DFT results

Compound, System, Method, Remark, Result
SnS-type monolayer SnS, "biaxial strain of -2%, optimized from a polar starting geometry", r2SCAN+rVV10, not checked against measurements, shortest Sn-S distance (Sn with 5 neighbors) 2.57 Å; longest Sn-S distance (Sn with 5 neighbors) 3.20 Å
gaseous Sn(SMe)4⁻, "doublet, anion of: tetrakis(methanethiolato)tin", ωB97X-D3(BJ), -, shortest Sn-S distance (center to ligand) 2.451 Å; longest Sn-S distance (center to ligand) 2.566 Å; smallest S-Sn-S angle 92 degrees; largest S-Sn-S angle 162 degrees